Relaxed structures from a DFT study of these cases:
- an O vacancy with added F near the interface of amorphous HfO2 on amorphous SiO2
- an O vacancy near the interface of amorphous HfO2 on amorphous SiO2

They can include metastable forms and reference structures, such as a clean host or a free molecule. Learned potentials proposed many of the starting structures, and made any amorphous part.

A periodic cell (Hf40O149Si35), relaxed in r2SCAN:
224
Lattice="11 0 0 0 11 0 0 0 24.3671" pbc="T T T"
O 7.052 3.63 0.147
Si 8.051 2.332 0.228
Hf 8.02 7.349 0.167
Hf 3.253 10.739 0.319
O 0.822 8.594 0.522
O 1.165 3.277 0.578
O 7.102 1.176 0.941
Hf 4.325 7.583 0.956
O 9.359 2.779 1.113
Hf 10.604 4.658 1.149
O 6.243 8.047 1.283
Hf 10.801 10.195 1.261
O 1.501 0.266 1.377
O 8.709 5.735 1.361
O 9.043 8.665 1.462
Hf 7.33 10.068 1.551
O 3.935 0.849 1.933
O 3.406 9.27 1.913
O 9.18 0.152 2.045
Hf 2.254 2.188 2.134
O 0.531 5.995 2.32
O 4.277 3.284 2.425
O 3.392 6.706 2.502
Hf 5.703 1.883 2.683
O 5.832 10.748 2.908
O 7.444 2.902 2.972
O 0.214 9.093 3.023
Hf 7.838 4.901 3.057
O 0.345 1.834 3.158
Hf 9.321 1.893 3.171
O 1.944 3.926 3.172
O 9.819 4.144 3.24
Hf 1.641 7.625 3.299
O 7.634 9.218 3.396
O 5.913 5.416 3.467
Hf 3.828 4.94 3.562
Hf 9.373 8.268 3.553
Hf 3.673 10.473 3.561
O 2.591 1.109 4.031
O 8.242 6.625 4.103
Hf 0.379 4.999 4.325
O 8.253 0.57 4.418
O 2.748 8.799 4.514
O 5.439 1.644 4.632
O 10.887 7.071 4.56
O 2.162 6.045 4.67
Hf 6.653 10.187 4.875
Hf 1.085 1.871 5.18
O 9.97 2.288 5.27
O 3.932 3.9 5.301
O 7.578 4.396 5.317
O 4.659 10.232 5.255
Hf 6.532 6.271 5.408
O 6.135 8.241 5.385
O 9.323 8.97 5.489
O 4.502 6.329 5.558
O 1.306 3.826 5.7
O 0.316 0.1 5.886
O 10.153 5.215 6.08
Hf 9.226 0.283 6.178
Hf 4.141 8.397 6.162
Hf 4.457 2.195 6.308
Hf 8.937 3.616 6.515
Hf 9.908 7.219 6.452
Hf 2.804 5.192 6.558
O 2.467 1.664 6.721
O 7.317 10.601 6.735
O 7.942 6.655 6.949
O 8.355 1.804 7.163
O 0.584 7.996 7.209
O 2.814 9.794 7.35
O 4.927 0.581 7.52
O 5.946 2.901 7.529
O 3.231 7.024 7.502
Hf 0.844 9.997 7.495
O 3.453 3.726 7.914
O 5.112 8.765 7.925
O 9.809 10.371 7.934
O 0.052 2.961 8.05
O 1.28 5.494 7.953
Hf 6.782 0.976 8.23
O 5.699 5.764 8.238
O 8.692 4.151 8.508
Hf 1.876 2.252 8.621
O 0.962 0.442 8.947
Hf 7.728 6.045 8.885
Hf 1.796 7.289 8.934
O 9.745 6.578 8.98
Hf 4.052 10.384 8.953
Hf 5.126 3.967 9.149
Hf 10.872 4.598 9.163
Hf 4.867 7.389 9.358
O 3.463 1.345 9.53
O 8.475 1.19 9.634
O 0.509 8.866 9.578
O 6.134 10.48 9.604
O 3.205 8.609 9.673
O 6.952 7.636 9.762
Hf 10.102 10.963 9.884
O 6.069 2.253 9.99
O 3.435 6.03 9.989
O 6.846 4.693 10.226
Hf 8.028 3.057 10.375
O 0.884 6.13 10.484
O 9.1 9.316 10.641
Hf 10.357 7.647 10.768
O 3.99 3.709 10.876
O 9.814 3.905 10.861
Hf 7.079 9.352 10.964
O 10.672 1.149 11.336
O 5.143 8.359 11.288
O 3.96 10.66 11.292
Hf 4.268 1.742 11.42
Hf 2.456 4.955 11.421
O 8.912 6.636 11.802
O 7.455 10.896 12.128
Si 4.2 9.345 12.192
O 2.589 2.039 12.419
O 8.254 2.393 12.382
Hf 10.395 2.697 12.45
O 0.334 7.877 12.454
O 5.703 1.768 12.798
Si 7.201 1.223 12.976
O 0.845 4.256 13.002
O 3.345 5.808 13.041
O 7.237 8.195 12.951
O 2.951 8.698 12.989
Si 8.382 7.048 13.247
O 5.232 9.775 13.412
Si 1.935 1.513 13.802
O 0.367 1.813 13.928
O 2.17 10.935 13.924
Si 0.057 7.67 14.014
O 7.739 5.831 14.101
Si 6.15 8.659 14.129
O 9.448 7.807 14.21
O 9.657 4.103 14.294
Si 4.256 6.025 14.347
Si 2.332 9.41 14.328
O 5.313 7.301 14.355
O 7.583 0.929 14.525
Si 0.265 4.641 14.491
O 5.053 4.62 14.599
O 0.43 6.224 14.631
O 0.93 8.769 14.802
O 2.775 2.258 14.957
Si 8.377 4.762 15.138
O 7.066 9.381 15.262
O 3.353 9.295 15.579
O 7.206 3.804 15.727
Si 7.694 10.848 15.711
O 3.451 6.296 15.751
O 0.7 3.985 15.892
Si 5.582 3.919 15.964
O 4.938 2.468 16.314
O 9.224 10.902 16.271
Si 3.379 2.029 16.423
O 9.121 5.463 16.38
O 3.069 0.529 16.912
O 0.291 1.495 16.863
O 6.816 0.295 16.984
Si 3.346 9.957 17.052
Si 0.895 2.994 17.16
O 5.086 4.854 17.211
Si 4.208 6.232 17.189
O 2.493 2.949 17.432
O 5.318 7.391 17.413
Si 10.016 0.679 17.464
O 4.764 9.874 17.744
Si 8.921 5.729 17.962
O 2.37 9.1 18.014
O 7.614 6.583 18.184
Si 6.184 10.414 18.165
O 9.143 1.813 18.265
O 3.12 6.503 18.357
O 0.144 3.504 18.509
O 10.195 6.545 18.497
O 7.029 9.074 18.521
Si 6.439 7.562 18.571
O 10.418 10.593 18.597
O 8.684 4.345 18.75
Si 9.669 3.121 19.085
Si 2.602 7.883 19.071
O 6.037 0.325 19.467
O 1.208 7.572 19.753
Si 10.662 7.222 19.882
O 5.897 7.15 20.044
Si 9.928 10.207 20.097
O 9.867 8.598 20.209
O 3.626 8.358 20.251
O 8.469 10.803 20.432
Si 7.051 0.523 20.69
O 9.665 2.905 20.701
O 7.212 2.11 20.857
O 10.426 6.165 21.093
Si 4.736 7.538 21.113
O 10.978 10.865 21.145
Si 8.369 2.867 21.682
O 3.989 6.237 21.729
O 6.362 10.931 22.008
O 7.815 4.327 22.09
O 5.437 8.466 22.263
O 1.019 7.511 22.549
Si 0.442 0.29 22.625
O 0.989 1.832 22.628
Si 10.647 6.582 22.65
O 5.204 4.173 22.748
O 2.601 4.08 22.806
Si 3.885 5.111 22.916
Si 6.111 9.734 23.032
O 1.747 10.254 22.99
O 8.591 2.043 23.077
Si 6.684 4.592 23.235
O 9.403 7.444 23.164
Si 1.631 8.621 23.514
Si 1.946 2.787 23.554
O 6.731 6.129 23.649
O 10.814 5.346 23.685
O 7.472 9.353 23.846
O 10.409 10.922 23.782
O 3.206 8.557 23.866
O 3.048 1.785 24.203
O 5.174 10.302 24.233
O 3.918 5.899 24.322

A periodic cell (Hf40O149Si35, charge -1, net moment 1 μB), relaxed in r2SCAN:
224
Lattice="11 0 0 0 11 0 0 0 24.3671" pbc="T T T"
O 6.997 3.692 0.046
Si 7.959 2.379 0.173
Hf 8.036 7.349 0.171
Hf 3.315 10.79 0.194
O 1.197 3.259 0.545
O 0.792 8.76 0.586
O 6.992 1.271 0.919
Hf 4.324 7.63 0.88
O 9.28 2.807 1.053
O 1.644 0.293 1.224
Hf 10.579 4.614 1.156
O 6.241 8.016 1.212
O 9.028 8.712 1.413
Hf 10.814 10.45 1.405
O 8.711 5.825 1.494
Hf 7.251 10.093 1.488
O 3.981 0.921 1.841
O 3.45 9.308 1.854
O 8.978 0.154 1.976
Hf 2.219 2.114 2.059
O 0.65 5.875 2.266
O 3.448 6.736 2.45
O 4.149 3.406 2.499
Hf 5.641 1.978 2.682
O 0.13 1.358 2.843
O 5.828 10.81 2.92
O 7.367 3.029 2.968
O 0.198 9.165 3.006
Hf 9.222 1.891 3.109
O 9.819 4.121 3.216
Hf 1.629 7.653 3.201
Hf 7.906 4.984 3.254
O 7.531 9.143 3.309
O 1.476 3.444 3.384
Hf 9.335 8.304 3.427
Hf 3.729 10.475 3.485
O 5.992 5.531 3.624
Hf 4.031 5.121 3.656
O 2.516 1.006 3.883
Hf 0.397 4.998 4.32
O 8.375 6.686 4.343
O 8.174 0.599 4.364
O 10.938 7.12 4.396
O 2.76 8.777 4.439
O 5.338 1.707 4.607
O 2.206 5.994 4.553
Hf 6.672 10.111 4.861
Hf 1.126 1.981 4.998
O 10.005 2.319 5.143
O 4.684 10.194 5.208
O 3.905 3.905 5.28
O 9.288 9.108 5.325
O 7.669 4.445 5.437
O 6.162 8.178 5.456
O 4.487 6.307 5.558
O 0.294 0.163 5.678
O 1.304 3.895 5.786
Hf 6.556 6.225 5.759
O 10.191 5.303 6.01
Hf 9.209 0.329 6.084
Hf 4.133 8.387 6.122
Hf 9.856 7.303 6.225
Hf 4.466 2.236 6.337
O 2.445 1.665 6.565
Hf 9.123 3.606 6.593
Hf 2.786 5.173 6.562
O 7.305 10.651 6.701
O 8.379 1.834 7.136
O 8.084 6.823 7.071
O 0.485 8.06 7.121
Hf 0.834 10.094 7.237
O 2.79 9.736 7.326
O 3.19 7.041 7.442
O 4.904 0.587 7.517
O 5.945 2.912 7.571
O 9.821 10.347 7.788
O 10.982 3.026 7.889
O 3.459 3.697 7.889
O 1.272 5.541 7.943
O 5.097 8.778 7.872
O 5.892 5.796 8.006
Hf 6.78 1.016 8.232
Hf 1.845 2.257 8.485
O 8.8 4.244 8.486
O 0.924 0.465 8.691
Hf 1.696 7.422 8.775
Hf 4.038 10.362 8.927
Hf 7.841 6.062 8.969
Hf 5.126 4.044 9.23
Hf 10.9 4.598 9.155
O 9.842 6.532 9.197
Hf 4.918 7.387 9.314
O 3.353 1.304 9.479
O 8.466 1.154 9.648
O 3.206 8.505 9.645
O 0.461 8.944 9.604
O 6.116 10.476 9.575
O 6.954 7.64 9.772
Hf 10.151 10.864 9.775
O 3.862 5.782 9.872
O 6.001 2.239 10.033
O 6.89 4.665 10.185
O 1.113 6.246 10.424
Hf 8.04 2.958 10.553
O 9.115 9.3 10.693
O 9.918 3.754 10.855
Hf 10.425 7.649 10.855
O 3.959 3.655 10.955
Hf 7.088 9.378 10.96
O 10.904 1.025 11.112
O 3.908 10.612 11.233
O 5.137 8.358 11.263
Hf 4.21 1.704 11.37
Hf 2.556 5.104 11.466
O 8.895 6.63 11.768
Hf 0.382 2.775 11.892
Si 4.176 9.323 12.167
O 7.33 10.894 12.17
O 2.433 1.919 12.367
O 7.875 2.456 12.412
O 0.395 7.611 12.559
O 5.448 1.6 12.893
O 7.23 8.197 12.926
O 2.886 8.727 12.942
Si 7.012 1.219 13.028
O 0.966 4.441 13.125
O 3.455 5.899 13.094
Si 8.349 7.014 13.216
O 5.179 9.734 13.412
Si 1.866 1.465 13.847
O 0.357 1.968 13.782
O 7.672 5.804 14.043
O 2.008 10.893 14.011
Si 0.036 7.54 14.119
Si 6.161 8.667 14.115
O 9.423 7.744 14.191
Si 2.262 9.359 14.314
Si 4.323 6.044 14.425
O 5.375 7.308 14.43
O 9.638 4.197 14.493
O 7.451 0.944 14.568
Si 0.236 4.598 14.587
O 5.07 4.614 14.669
O 0.88 8.715 14.823
O 2.811 2.176 14.935
O 0.389 6.181 14.896
Si 8.334 4.857 15.191
O 7.071 9.385 15.245
O 3.316 9.224 15.534
Si 7.672 10.851 15.712
O 7.222 3.84 15.809
O 3.549 6.319 15.848
O 0.727 3.886 15.96
Si 5.606 3.884 16.014
O 9.218 10.88 16.232
O 5.001 2.401 16.271
Si 3.452 1.96 16.392
O 8.839 5.784 16.424
O 3.224 0.456 16.897
O 0.354 1.371 16.863
O 6.826 0.237 17.031
Si 3.389 9.874 17.002
Si 0.958 2.871 17.186
O 5.031 4.718 17.301
Si 4.325 6.187 17.269
Si 10.036 0.602 17.439
O 2.56 2.833 17.43
O 5.613 7.159 17.447
O 4.83 9.634 17.628
Si 8.978 5.759 18.022
O 2.375 9.12 18.01
Si 6.179 10.292 18.146
O 9.175 1.74 18.236
O 3.28 6.598 18.435
O 10.347 6.474 18.486
O 7.096 9.016 18.543
O 0.252 3.326 18.579
O 8.816 4.263 18.579
O 10.391 10.517 18.594
Si 6.556 7.497 18.714
O 7.821 6.558 18.754
Si 9.724 3.037 19.05
Si 2.644 7.947 19.102
O 5.929 0.181 19.458
O 1.267 7.579 19.789
Si 10.725 7.191 19.884
O 5.834 7.21 20.128
Si 9.88 10.16 20.095
O 9.894 8.55 20.211
O 3.613 8.504 20.294
O 8.391 10.716 20.392
Si 6.98 0.455 20.641
O 9.61 2.863 20.666
O 7.158 2.045 20.759
O 10.496 6.143 21.106
Si 4.663 7.612 21.155
O 10.851 10.879 21.181
Si 8.287 2.83 21.606
O 3.861 6.315 21.695
O 7.734 4.303 21.958
O 6.302 10.92 21.996
O 5.377 8.468 22.348
Si 0.384 0.337 22.634
O 0.948 1.877 22.574
O 5.153 4.26 22.645
O 0.999 7.523 22.648
Si 10.642 6.577 22.667
O 2.547 4.133 22.753
Si 3.824 5.168 22.86
O 1.692 10.296 22.938
O 8.484 2.038 23.023
Si 6.138 9.725 23.038
Si 6.648 4.639 23.128
O 9.387 7.439 23.133
Si 1.947 2.804 23.48
O 6.768 6.164 23.556
Si 1.56 8.706 23.561
O 10.752 5.331 23.702
O 3.163 8.649 23.835
O 7.518 9.352 23.792
O 10.417 0.051 23.866
O 3.105 1.799 24.015
O 3.889 5.944 24.267
O 5.278 10.281 24.31

A periodic cell (Hf40O149Si35, charge -2, net moment 2 μB), relaxed in r2SCAN:
224
Lattice="11 0 0 0 11 0 0 0 24.3671" pbc="T T T"
O 6.999 3.676 0.027
Si 7.964 2.367 0.169
Hf 8.049 7.333 0.184
Hf 3.325 10.797 0.191
O 1.233 3.243 0.536
O 0.786 8.775 0.563
O 7.003 1.257 0.912
Hf 4.321 7.631 0.885
O 9.288 2.788 1.04
O 1.643 0.318 1.201
Hf 10.576 4.604 1.155
O 6.243 8.007 1.202
O 8.726 5.782 1.45
O 9.025 8.702 1.412
Hf 10.829 10.451 1.396
Hf 7.26 10.085 1.491
O 3.985 0.929 1.828
O 3.468 9.318 1.838
O 8.996 0.146 1.981
Hf 2.237 2.129 2.075
O 0.638 5.89 2.235
O 3.447 6.731 2.446
O 4.169 3.403 2.497
Hf 5.65 1.973 2.686
O 0.146 1.399 2.859
O 7.37 3.036 2.941
O 5.825 10.811 2.915
O 0.208 9.19 3.007
Hf 9.225 1.897 3.112
O 9.829 4.097 3.221
Hf 7.929 4.985 3.25
Hf 1.617 7.621 3.214
O 7.527 9.147 3.307
O 1.533 3.484 3.375
Hf 9.357 8.347 3.448
Hf 3.719 10.468 3.489
O 6.001 5.539 3.595
Hf 4.044 5.121 3.663
O 2.519 1.008 3.882
Hf 0.416 5.027 4.292
O 8.163 0.61 4.358
O 8.364 6.702 4.363
O 10.932 7.135 4.399
O 2.776 8.784 4.434
O 5.357 1.714 4.614
O 2.243 5.998 4.576
Hf 6.67 10.129 4.856
Hf 1.107 2.016 4.975
O 9.977 2.294 5.16
O 4.681 10.21 5.212
O 3.918 3.907 5.286
O 7.657 4.43 5.425
O 9.26 9.139 5.359
O 6.165 8.204 5.45
O 4.521 6.314 5.558
O 0.293 0.171 5.667
Hf 6.585 6.247 5.702
O 1.315 3.891 5.795
O 10.18 5.287 6.005
Hf 9.204 0.336 6.083
Hf 4.141 8.388 6.112
Hf 9.843 7.298 6.201
Hf 4.464 2.239 6.337
O 2.445 1.663 6.553
Hf 9.109 3.612 6.577
Hf 2.774 5.179 6.55
O 7.292 10.666 6.705
O 8.071 6.796 7.076
O 0.466 8.069 7.126
O 8.375 1.837 7.152
Hf 0.831 10.101 7.216
O 2.786 9.738 7.325
O 3.172 7.052 7.425
O 4.898 0.591 7.524
O 5.94 2.914 7.582
O 9.828 10.371 7.795
O 10.986 3.027 7.904
O 3.454 3.696 7.897
O 5.092 8.778 7.877
O 1.271 5.538 7.965
O 5.864 5.794 8.062
Hf 6.779 1.017 8.233
Hf 1.844 2.253 8.459
O 8.795 4.238 8.487
O 0.941 0.454 8.691
Hf 1.688 7.429 8.768
Hf 4.027 10.363 8.919
Hf 7.823 6.048 8.97
Hf 5.115 4.051 9.23
Hf 10.887 4.604 9.15
O 9.819 6.522 9.232
Hf 4.916 7.386 9.316
O 3.347 1.31 9.482
O 3.198 8.507 9.646
O 0.451 8.943 9.624
O 6.112 10.473 9.579
O 8.462 1.143 9.661
O 6.952 7.635 9.788
Hf 10.164 10.855 9.778
O 3.839 5.791 9.879
O 5.994 2.236 10.044
O 6.893 4.652 10.202
O 1.102 6.262 10.435
Hf 8.042 2.951 10.553
O 9.11 9.3 10.701
O 9.915 3.758 10.862
Hf 10.421 7.644 10.866
O 3.963 3.668 10.973
Hf 7.085 9.38 10.954
O 10.906 1.027 11.113
O 3.905 10.617 11.236
O 5.131 8.358 11.275
Hf 4.219 1.713 11.357
Hf 2.55 5.119 11.464
O 8.899 6.63 11.803
Hf 0.401 2.788 11.865
Si 4.169 9.329 12.167
O 7.317 10.884 12.188
O 2.438 1.908 12.366
O 7.87 2.452 12.415
O 0.386 7.617 12.582
O 5.44 1.601 12.902
O 7.223 8.201 12.939
O 2.875 8.737 12.943
Si 7.002 1.219 13.029
O 0.944 4.452 13.124
O 3.439 5.907 13.112
Si 8.344 7.025 13.239
O 5.162 9.739 13.423
Si 1.853 1.463 13.836
O 0.354 1.991 13.773
O 1.954 10.887 14.018
O 7.661 5.816 14.068
Si 0.026 7.535 14.136
Si 6.149 8.673 14.117
O 9.415 7.755 14.22
Si 2.247 9.36 14.314
Si 4.313 6.052 14.433
O 5.365 7.315 14.442
O 9.618 4.189 14.511
O 7.442 0.952 14.575
Si 0.218 4.588 14.584
O 5.062 4.622 14.681
O 2.807 2.151 14.936
O 0.364 6.17 14.911
O 0.886 8.694 14.852
Si 8.323 4.862 15.205
O 7.058 9.391 15.252
O 3.313 9.242 15.528
Si 7.665 10.855 15.711
O 7.212 3.845 15.827
O 3.544 6.325 15.862
O 0.72 3.877 15.957
Si 5.596 3.885 16.02
O 9.215 10.878 16.226
O 4.997 2.4 16.27
Si 3.45 1.953 16.391
O 8.83 5.789 16.438
O 3.237 0.457 16.923
O 0.356 1.362 16.86
O 6.829 0.238 17.04
Si 3.394 9.873 17.002
Si 0.955 2.865 17.18
O 5.016 4.709 17.313
Si 4.325 6.184 17.278
Si 10.035 0.595 17.433
O 2.558 2.832 17.424
O 5.624 7.143 17.449
O 4.838 9.618 17.618
Si 8.98 5.757 18.033
O 2.381 9.119 18.01
Si 6.183 10.282 18.145
O 9.177 1.735 18.23
O 3.286 6.601 18.446
O 10.349 6.475 18.49
O 7.103 9.007 18.535
O 0.254 3.316 18.577
O 8.823 4.257 18.58
O 10.389 10.507 18.584
Si 6.56 7.49 18.718
O 7.824 6.547 18.776
Si 9.727 3.028 19.049
Si 2.647 7.951 19.108
O 5.923 0.162 19.46
O 1.268 7.584 19.786
Si 10.728 7.19 19.891
O 5.829 7.212 20.125
Si 9.882 10.158 20.091
O 9.895 8.549 20.212
O 3.615 8.511 20.297
O 8.39 10.71 20.377
Si 6.981 0.447 20.639
O 7.161 2.037 20.743
O 9.612 2.851 20.661
O 10.504 6.138 21.104
Si 4.663 7.614 21.16
O 10.852 10.888 21.167
Si 8.287 2.821 21.601
O 3.859 6.315 21.687
O 7.737 4.295 21.943
O 6.312 10.915 21.995
O 5.384 8.47 22.341
Si 0.389 0.338 22.627
O 0.95 1.877 22.562
O 5.161 4.264 22.628
O 1.007 7.521 22.637
O 2.559 4.125 22.737
Si 10.66 6.558 22.673
Si 3.828 5.166 22.855
O 1.692 10.293 22.914
O 8.481 2.025 23.011
Si 6.15 9.72 23.041
Si 6.656 4.637 23.12
O 9.401 7.413 23.143
Si 1.968 2.791 23.468
O 6.779 6.161 23.542
Si 1.565 8.71 23.548
O 10.795 5.302 23.681
O 3.166 8.647 23.825
O 7.529 9.343 23.785
O 10.415 0.05 23.851
O 3.139 1.775 23.943
O 3.896 5.944 24.257
O 5.287 10.279 24.304

A periodic cell (Hf40O149Si35, charge -1, net moment 1 μB), relaxed in r2SCAN:
224
Lattice="11 0 0 0 11 0 0 0 24.3671" pbc="T T T"
O 7.019 3.701 0.058
Si 7.954 2.369 0.175
Hf 8.03 7.355 0.152
Hf 3.313 10.792 0.205
O 1.199 3.246 0.567
O 0.772 8.753 0.585
O 6.977 1.27 0.919
Hf 4.31 7.624 0.896
O 9.278 2.8 1.054
O 1.634 0.274 1.229
Hf 10.575 4.615 1.152
O 6.231 8.01 1.207
O 9.009 8.714 1.412
Hf 10.795 10.444 1.408
O 8.707 5.821 1.476
Hf 7.232 10.098 1.481
O 3.953 0.926 1.868
O 3.451 9.305 1.874
O 8.957 0.154 1.983
Hf 2.167 2.087 2.104
O 0.641 5.863 2.283
O 4.135 3.407 2.533
O 3.433 6.729 2.466
Hf 5.62 1.982 2.718
O 0.117 1.349 2.812
O 5.815 10.82 2.933
O 7.355 3.026 2.974
O 0.183 9.159 3.01
Hf 9.223 1.895 3.111
O 9.804 4.124 3.218
Hf 7.894 4.986 3.225
Hf 1.618 7.652 3.223
O 7.515 9.157 3.308
O 1.457 3.426 3.435
Hf 9.315 8.306 3.429
Hf 3.713 10.473 3.506
O 5.979 5.523 3.632
Hf 4.016 5.117 3.677
O 2.488 0.994 3.928
Hf 0.385 4.994 4.339
O 8.348 6.683 4.318
O 8.172 0.617 4.377
O 10.92 7.126 4.41
O 2.755 8.773 4.457
O 5.309 1.71 4.644
O 2.19 5.998 4.574
Hf 6.666 10.127 4.864
Hf 1.15 1.994 5.092
O 10.023 2.342 5.162
O 4.675 10.199 5.226
O 3.89 3.904 5.316
O 9.258 9.115 5.326
O 7.655 4.446 5.444
O 6.151 8.191 5.452
O 4.479 6.317 5.564
O 0.284 0.183 5.731
Hf 6.554 6.238 5.739
O 1.299 3.92 5.827
O 10.179 5.328 6.024
Hf 9.206 0.343 6.099
Hf 4.136 8.394 6.139
Hf 9.866 7.341 6.243
Hf 4.426 2.227 6.387
Hf 9.106 3.638 6.582
Hf 2.789 5.186 6.587
O 2.43 1.639 6.657
O 7.301 10.673 6.707
O 8.071 6.85 7.054
O 0.482 8.144 7.117
O 8.387 1.858 7.151
Hf 0.832 10.189 7.338
O 2.768 9.709 7.4
O 4.917 0.572 7.524
O 3.245 7.038 7.497
O 5.919 2.911 7.621
O 9.799 10.383 7.818
O 3.442 3.734 7.945
O 1.261 5.622 7.93
O 5.114 8.794 7.879
O 0.057 3.114 7.974
O 5.89 5.801 8.019
Hf 6.787 1.02 8.237
O 8.811 4.299 8.466
Hf 1.839 2.341 8.69
Hf 1.702 7.512 8.741
O 0.872 0.533 8.823
Hf 7.821 6.082 8.949
Hf 4.071 10.371 8.958
Hf 10.881 4.722 9.156
O 9.823 6.602 9.168
Hf 5.124 4.04 9.271
Hf 4.926 7.403 9.32
O 3.413 1.292 9.499
O 0.456 9.015 9.597
O 6.151 10.475 9.581
O 8.439 1.19 9.658
O 3.224 8.518 9.687
O 6.944 7.645 9.795
Hf 10.098 10.894 9.832
O 3.916 5.792 9.932
O 5.977 2.263 10.099
O 6.897 4.674 10.191
O 1.118 6.327 10.388
Hf 8.027 2.97 10.597
O 9.081 9.3 10.683
O 9.936 3.721 10.802
Hf 10.433 7.703 10.848
O 3.858 3.643 11.003
Hf 7.071 9.375 10.999
O 5.136 8.343 11.321
O 4.012 10.62 11.253
O 10.631 0.894 11.404
Hf 4.21 1.694 11.417
Hf 2.587 5.202 11.462
Hf 0.451 2.654 11.631
O 8.949 6.617 11.761
Si 4.211 9.347 12.227
O 7.326 10.905 12.189
O 2.402 1.724 12.413
O 7.831 2.481 12.444
O 0.435 7.689 12.521
O 1.144 4.361 12.767
O 5.437 1.593 12.95
O 3.509 6.04 13.041
O 7.298 8.167 12.965
O 2.844 8.925 12.967
Si 7.007 1.221 13.064
Si 8.413 6.964 13.227
O 5.241 9.706 13.463
Si 1.771 1.417 13.894
O 0.459 2.374 13.858
O 7.718 5.751 14.031
O 1.369 10.864 14.017
Si 0.124 7.33 14.063
O 9.52 7.614 14.214
Si 6.247 8.659 14.16
O 9.628 4.021 14.278
Si 0.291 4.191 14.32
Si 2.076 9.443 14.315
Si 4.341 6.093 14.416
O 0.443 5.85 14.538
O 5.438 7.317 14.52
O 7.48 0.942 14.593
O 5.028 4.624 14.618
O 0.996 8.408 14.899
O 2.839 1.839 15.006
Si 8.424 4.726 15.091
O 7.189 9.386 15.261
O 3.188 9.645 15.46
O 7.221 3.814 15.733
Si 7.8 10.851 15.719
O 3.498 6.344 15.801
O 0.709 3.846 15.887
Si 5.611 3.898 15.955
O 9.372 10.92 16.157
O 4.997 2.423 16.26
O 9.084 5.519 16.343
Si 3.468 1.946 16.488
O 0.449 1.384 16.914
Si 3.439 9.986 17.002
O 7.082 0.22 17.116
Si 0.974 2.932 17.167
O 5.062 4.775 17.227
O 3.251 0.559 17.273
Si 4.193 6.153 17.258
O 4.986 9.761 17.285
Si 10.103 0.628 17.433
O 2.585 2.976 17.373
O 5.3 7.275 17.604
Si 8.975 5.712 17.931
O 2.55 9.037 17.95
Si 6.233 10.295 18.106
O 9.23 1.785 18.19
O 7.654 6.499 18.3
O 3.061 6.405 18.396
O 10.242 6.545 18.487
O 0.253 3.404 18.553
O 7.008 8.969 18.62
O 10.391 10.53 18.596
O 8.8 4.304 18.69
Si 6.467 7.448 18.699
Si 2.645 7.85 19.049
Si 9.741 3.064 19.054
O 5.888 0.18 19.407
O 1.221 7.691 19.735
Si 10.693 7.236 19.872
Si 9.853 10.183 20.093
O 5.961 7.052 20.19
O 3.709 8.342 20.185
O 9.84 8.574 20.229
O 8.361 10.746 20.344
Si 6.935 0.454 20.604
O 9.609 2.817 20.663
O 7.125 2.041 20.752
O 10.517 6.168 21.088
Si 4.73 7.512 21.138
O 10.817 10.892 21.192
Si 8.277 2.804 21.595
O 3.883 6.259 21.704
O 7.739 4.283 21.953
O 6.27 10.891 21.954
O 5.37 8.444 22.319
Si 0.367 0.335 22.643
O 0.93 1.875 22.593
O 1.016 7.519 22.646
O 5.162 4.223 22.679
Si 10.658 6.576 22.658
O 2.549 4.115 22.779
Si 3.834 5.135 22.887
O 1.676 10.292 22.94
O 8.462 2.018 23.02
Si 6.121 9.707 23.012
Si 6.661 4.627 23.128
O 9.401 7.433 23.133
Si 1.944 2.786 23.499
O 6.776 6.16 23.532
Si 1.554 8.706 23.568
O 10.766 5.326 23.694
O 7.503 9.344 23.773
O 10.4 0.047 23.874
O 3.156 8.651 23.852
O 3.106 1.772 23.997
O 3.897 5.934 24.281
O 5.271 10.272 24.291
